Calculated properties

| compound | symmetry | system | method | remark | surface energy [J/m2] | experimental value |
|---|---|---|---|---|---|---|
| Cu₂Al₃(0001) | P3̄m1 | 15.0 Å film | PW91 | doubtful: it includes the strain energy of another functional's geometry | 1.10 | - |
| ferroelectric LiNbO₃(112̄0) | R3c | 7.7 Å film | WC | doubtful: it includes the strain energy of another functional's geometry | 1.30 | - |
| TaInSe₂(112̄0) | P6̄m2 | 5.1 Å film | GGA-PBEsol | - | 0.97 | - |
| Co3Pd | Imm2 | (100) surface, 6.4 Å film | SevenNet-l3i5 (machine-learned potential) | - | 2.34 | - |
| half-Heusler ZrCoBi(110) | - | 6.5 Å film | GGA-PBEsol | - | 1.69 | - |
| K₂HgO₂(100) | I4/mmm | 7.8 Å film | MACE-MPA-0+D3(BJ) (machine-learned potential) | - | 0.55 | - |
| AlBN₂(010) | Cm | 8.2 Å film | SevenNet-0 (machine-learned potential) | - | 1.29 | - |
| MoCrSi₂(001) | P2₁ | 14.1 Å film | GGA-PBEsol | - | 2.50 | - |
| Sr₂N(112̄0) | R3̄m | 9.5 Å film | PET-MAD-S 1.6 (machine-learned potential) | - | 0.64 | - |
| CoNi2Cu | P4mm | (110) surface, 5.3 Å film | PET-OMat-S (machine-learned potential) | - | 2.27 | - |
| In₂GaAlN₄(112̄0) | P3m1 | 8.4 Å film | r2SCAN+D3(BJ) | doubtful: it includes the strain energy of another functional's geometry | 1.66 | - |
| HfZr(112̄0) | P6̄m2 | 9.5 Å film | GGA-PBEsol | - | 1.92 | - |
| Ga₂AlP₃(112̄0) | P3m1 | 5.8 Å film | WC | doubtful: it includes the strain energy of another functional's geometry | 1.00 | - |
| NbWCr₂N₂(110) | P4mm | 8.5 Å film | GGA-PBE | doubtful | 1.93 | - |
| CdPbSeTe | P3m1 | (11-20) surface, 6.9 Å film | PET-OMAD-S+D3(BJ) (machine-learned potential) | - | 0.37 | - |
| Nb₃Ga₂(100) | P4/mbm | 10.4 Å film | GGA-PBE | - | 2.47 | - |
| LiAg₂Cd(110) | P4/mmm | 9.1 Å film | PET-MAD-S 1.6 (machine-learned potential) | - | 0.73 | - |
| Zr₃Si(100) | P4₂/n | 10.9 Å film | r2SCAN+D3(BJ) | - | 2.26 | - |
| GeSiO₄(001) | P2₁ | 7.1 Å film | optB88-vdW | doubtful: it includes the strain energy of another functional's geometry | 1.57 | - |
| Sr2FeH6 | Fm-3m | (111) surface, 12.9 Å film | GGA-PBEsol | doubtful | 0.54 | - |
| NiTi₂(111) | Fm3̄m | 10.1 Å film | MEAM (force field) | - | 2.48 | - |
| rocksalt MgS(001) | - | 12.9 Å film | RPBE+D3 | - | 0.67 | - |
| Fe₃Co₂Ni(100) | Cmmm | 5.7 Å film | GGA-PBEsol | - | 2.64 | - |
| rocksalt TaC(110) | - | 6.3 Å film | SevenNet-0 (machine-learned potential) | - | 2.79 | TaC (phase not stated): mean surface energy 1.29 J/m² (1373 K) |
| CdZnSeTe(112̄0) | P3m1 | 8.5 Å film | PET-OMAD-S+D3(BJ) (machine-learned potential) | - | 0.38 | - |
| Ca₂N(112̄0) | R3̄m | 8.9 Å film | CHGNet 0.3.0 (machine-learned potential) | - | 0.59 | - |
| LaBi₂(110) | Cmce | 4.6 Å film | PET-MAD-S 1.6 (machine-learned potential) | - | 0.40 | - |
| Pb₂SSe(112̄0) | R3̄m | 8.5 Å film | PET-OMat-S (machine-learned potential) | - | 0.24 | - |
| WMoSi₄(100) | Cmmm | 4.5 Å film | r2SCAN meta-GGA | - | 2.33 | - |
| Pb₂STe(112̄0) | R3̄m | 6.7 Å film | r2SCAN meta-GGA | - | 0.53 | - |
| In₂Ga₃As₄Sb(112̄0) | R3m | 8.4 Å film | DFT-LDA | doubtful: it includes the strain energy of another functional's geometry | 0.63 | - |
| KNaTe(001) | Pnma | 9.4 Å film | PBE+D4 | doubtful: it includes the strain energy of another functional's geometry | 0.33 | - |